First-principles data

## Mn at the Σ3(111)[1-10] coherent twin boundary in fcc Rh, substituting for Rh, 5.33 solute atoms per nm²
LDA + Landauer transport results
remark: the same calculation in r2SCAN missed its lab check on pure metals' clean boundaries; what a magnetic solute adds depends strongly on the functional; may not be converged
spin-up channel area-specific resistance: 0.265 fΩ m²
specific resistance of the spin-down channel: 0.645 fΩ m²

## β-Si3N4(0001) surface terminated with 6.0 NH2 and 6.0 NH per nm², gain peak (mostly the antisymmetric N-H stretch of weakly hydrogen-bonded NH2 bonded to Si) in the infrared difference spectrum (after less before, reacting groups only, field normal to the surface, 20 cm-1 line width) of the step N-H* + Hf(MeCp)2Me(OMe) → N-Hf(MeCp)2(OMe)* + CH4, 1.5 nm² cell
r²SCAN+rVV10 results
remark: such values missed their lab check in r2SCAN+rVV10; the product may have lower forms
ν̃_harm: 3595 cm⁻¹